hexagonal GaN, calcium atom occupying a gallium lattice site adjacent to a magnesium atom occupying a gallium lattice site, charge 0, spin 1, about C1 symmetry, nucleus: Ca with 4 N at 2.19 to 2.27 Å, part of the defect, 2.23 Å from the atom with the most spin
functional: HSE06
remark: the isotropic part lacks core polarization
principal ⁴³Ca hyperfine value (smallest in size): -15.8 MHz
principal ⁴³Ca hyperfine value (middle in size): -21.7 MHz
principal ⁴³Ca hyperfine value (largest in size): -28.2 MHz

C (space group Fd-3m), Mo on C's site, charge -1, spin 1/2, about D2d symmetry, nucleus: C with 4 C at 1.54 to 1.56 Å, 2.96 Å from the atom with the most spin, mean of 4 alike
functional: PBEsol on HSE06 geometries
isotropic ¹³C hyperfine coupling a: 2.44 MHz
axial ¹³C hyperfine coupling b (A∥ = a + 2b): 0.73 MHz
net spin on the atom (in its Voronoi cell): 0.005 electrons

Al(N(CH3)2)3 adsorbed on Al-terminated NiAl(100)
functional: detailed balance with unit sticking on optB88-vdW//rev-vdW-DF2
remark: the same calculation in rev-vdW-DF2 missed its lab check on binding energies
log10 of the desorption rate constant in s⁻¹ (200 °C): -17.6
log10 of the desorption rate constant in s⁻¹ (300 °C): -11.2
log10 of the desorption rate constant in s⁻¹ (400 °C): -6.8

rutile SnO2, calcium atom occupying a tin lattice site, net spin 2 μB at charge 0 and 1 μB at charge -1
functional: HSE06
remark: such values missed their lab check
effective phonon energy (charge 0, along the 0/-1 configuration coordinate): 27 meV
relaxation energy (charge -1, from the geometry of charge 0): 1.24 eV
Huang Rhys factor (charge -1, from the geometry of charge 0): 34
effective phonon energy (charge -1, along the 0/-1 configuration coordinate): 31 meV

H interstitial near Si3N4 on both polar faces of GaN, 2.3 Å into the GaN from interface 1, the Ga face, (0001), of GaN against Si3N4, bonded to 1 N at charge +1, bonded to 2 Ga at charge -1
functional: r²SCAN
remark: one site in one model; shallow levels aren't counted
stable charge with the Fermi level at the VBM of GaN: 1 e
stable charge with the Fermi level at the CBM of GaN: -1 e

amorphous InGaZnO4 of low density (5.53 g/cm³), Zn atom (bonded to 4 O; 3.29 Å from the defect) at an O vacancy with one H 2.7 Å away (charge -1; as H on metal; the missing O was bonded to 1 Ga and 2 Zn; the metals nearest to the vacant site are Ga at 1.4 Å, Zn at 1.8 Å, Ga at 2.9 Å, Zn at 3.4 Å and Ga at 3.7 Å)
functional: LAK on r²SCAN geometries
remark: such values missed their lab check; a learned potential made the glass; metals trap two of the electrons, and in HSE06 such forms are almost never as stable as charge +1
quadrupole coupling C_Q of ⁶⁷Zn: 29.4 MHz

InSb (110) surface, otherwise clean, reaction CH3* → CH3(g) (desorption of a radical) at a surface In atom, a neighbouring Sb bears nothing, 1.80 nm² cell
functional: RPBE//r²SCAN+rVV10
remark: not checked against measurements
desorption energy: 0.93 eV

Ni2Si (space group Pnma), Rh on Si's site
functional: optB86b-vdW on r²SCAN geometries
remark: not checked against measurements
solution energy (against bulk Rh and bulk Si): 2.17 eV

C diffusion along the Σ19 (116)[1-10] symmetric tilt grain boundary in bcc Mo
functional: PBEsol
remark: the same calculation in r2SCAN missed its lab check
energy of the substitutional C above the most stable state of C there: 1.23 eV
energy of the interstitial C above the most stable state of C there: 0.00 eV

the reactant complex of the gas-phase protolysis SiHCl(OH)2 + H2O → SiH(OH)3 + HCl, singlet
functional: ωB97M-V//ωB97X-D3(BJ)
remark: not checked against measurements
enthalpy at 298 K relative to the separated reactants: -28.0 kJ/mol

reactant complex of the gas-phase ligand exchange Cu(acac)2 + Al(CH3)3 → Cu(acac)(CH3) + Al(acac)(CH3)2, doublet; acac: acetylacetonate
functional: ωB97X-D3(BJ)
entropy at 298 K and 1 bar relative to the separated reactants: -180.1 J/(mol K)
total Hirshfeld charge on the first reactant's atoms: 0.34 e
net spin population on the first reactant's atoms: 1.00

alpha-Al2O3 (space group #167), yttrium atom occupying an aluminum lattice site adjacent to the oxygen vacancy, charge -1, spin 1/2, about C1 symmetry, nucleus: Al with 5 O at 1.82 to 2.05 Å, 2.7 Å from the atom with the most spin
functional: DD-PBE0 on HSE06 geometries
quadrupole coupling eQVzz/h of ²⁷Al: -10.7 MHz
net spin on the atom (in its Voronoi cell): 0.225 electrons

Sb_2/F-TiN(111) (full F layer on the next N sites), unreacted with the surface
functional: PBEsol
remark: the same calculation in r2SCAN+rVV10 missed its lab check; an idealized termination
energy of the heaped or upright form less the flat-lying form: -0.01 eV

Al(C2H5)2(EtCp) adsorbed on Al/Ru-terminated RuAl(110)
functional: detailed balance with unit sticking on optB88-vdW//rev-vdW-DF2
remark: the same calculation in rev-vdW-DF2 missed its lab check on binding energies; an adsorbate's ring lies on the surface, and has nearly left its metal
log10 of the desorption rate constant in s⁻¹ (200 °C): -11.8
log10 of the desorption rate constant in s⁻¹ (300 °C): -5.9
log10 of the desorption rate constant in s⁻¹ (400 °C): -1.8

bare AlN(10-10), ordered monolayer of the thiol C11H22S (R-SH → RS* + H*, R = undec-10-enyl, H* on a surface anion)
functional: optB88-vdW on rev-vdW-DF2 geometries
remark: not checked against measurements; a small difference, which magnifies errors
reaction energy per added molecule (on going from 2.59 to 3.24 per nm², negative if favourable): -4.3 eV
reaction energy per added molecule (on going from 3.24 to 4.32 per nm², negative if favourable): -4.1 eV

single WS2 sheet, one impact of a neutral 5 eV Cl atom, incident along the normal, on a line that passes 0.49 Å from S at the top and 1.42 Å from W 1.6 Å below the top, slab at 0 K, at the moment of the greatest force on the projectile
functional: PBEsol on r²SCAN geometries
remark: not checked against measurements; one trajectory, not a mean
potential energy (relative to the slab at rest and the projectile far away): 1.82 eV

diamond-cubic Ge, substitutional arsenic adjacent to an interstitial fluorine atom, at the measured lattice, charge 0, C3v symmetry, atom: the defect's F, with 4 Ge as neighbours
functional: r²SCAN
remark: the cell may be too small
single-atom (Einstein) wavenumber (stiffest axis, with all other atoms held): 311 cm-1
single-atom (Einstein) wavenumber (middle axis, with all other atoms held): 226 cm-1
single-atom (Einstein) wavenumber (softest axis, with all other atoms held): 225 cm-1

intact Si–O bond close to the SiO2/polar-face 4H-SiC interface in model 3, 0.2 Å into the amorphous SiO2 from interface 1, the Si face, (0001), of 4H-SiC against SiO2, total charge 0, reaction: Si-O + H2 → Si-H + H-O
functional: r²SCAN
remark: one path at one site in one model; not checked against measurements
forward barrier: 2.07 eV
reverse barrier: 1.86 eV
reaction energy (final less initial state): 0.21 eV

NbC (space group Fm-3m), Pt migration by the interstitial mechanism
functional: r²SCAN
remark: not checked against measurements
migration barrier (in all three dimensions): 2.89 eV
solution energy at the highest saddle (against bulk Pt): 10.15 eV
energy of the true interstitial above the lowest form, where it takes a host atom's site: 0.95 eV
migration barrier as a true interstitial, never resting on a host atom's site: 1.94 eV

amorphous indium gallium zinc oxide with an atomic ratio of In:Ga:Zn = 2:1:3, Zn atom (bonded to 5 O; to 4 O without the defect; 2.49 Å from the defect) at interstitial H (charge -1; as a hydroxyl; nearest metals Zn at 2.5 Å, Zn at 2.5 Å, In at 2.7 Å, Ga at 2.7 Å and Zn at 3.2 Å)
functional: LAK on r²SCAN geometries
remark: such values missed their lab check; a learned potential made the glass; it may ionize in a larger cell; metals trap two of the electrons, and in HSE06 such forms are almost never as stable as charge +1; the sign means little, as η is near 1
quadrupole coupling C_Q of ⁶⁷Zn: 15.4 MHz

substitutional hafnium (Hf_In) near the interface in an amorphous HfO2-on-In2O3 stack, both layers amorphous, 1.6 Å into the amorphous In2O3 from interface 1, at a site bonded to 6 O, Fermi level at the VBM of amorphous In2O3, against hcp Hf and tetragonal In
functional: HISS
remark: one site in one model; a hybrid's energy for a metal is a doubtful reference; not checked against measurements
formation energy (charge +1): -9.15 eV

gaseous CS, name: carbon monosulfide
functional: binary-encounter-Bethe (BEB) theory on G0W0 levels//ωB97X-D3(BJ)
remark: not checked against measurements
electron-impact ionization rate coefficient (Maxwellian electrons, kT = 2 eV): 7.9e-17 m³/s
electron-impact ionization rate coefficient (Maxwellian electrons, kT = 3 eV): 8.4e-16 m³/s
electron-impact ionization rate coefficient (Maxwellian electrons, kT = 5 eV): 6.3e-15 m³/s
electron-impact ionization rate coefficient (Maxwellian electrons, kT = 10 eV): 3.5e-14 m³/s

reaction Co(acac)2* + H* → Co(acac)* + Hacac* on Si-terminated CoSi2(111) precovered with 8.1 H per nm², 1.49 nm² cell, Hacac: acetylacetone (enol), acac: acetylacetonate
functional: r²SCAN+rVV10//rev-vdW-DF2
remark: the same calculation in rev-vdW-DF2 missed its lab check on clean surfaces' barriers; the layer has a lower arrangement that the search missed; the barrier may be too high, as the path starts above the reactants' lowest state; DFT didn't follow the whole path; the clean surface's cell may differ in width; the clean surface's value is doubtful
energy of the transition state less that on the clean surface, both relative to the gas: 0.78 eV

c-Si, substitutional gold adjacent to an interstitial lithium atom, charge -1, spin 1/2, about C1 symmetry, nucleus: Si with 3 Si at 2.32 to 2.36 Å, 1 Au at 2.41 Å and 1 Li at 2.69 Å, 3.81 Å from the atom with the most spin
functional: HSE06
remark: rough, as it's sensitive to the k-mesh; the isotropic part lacks core polarization
principal ²⁹Si hyperfine value (smallest in size): -21.1 MHz
principal ²⁹Si hyperfine value (middle in size): -22.1 MHz
principal ²⁹Si hyperfine value (largest in size): -44.2 MHz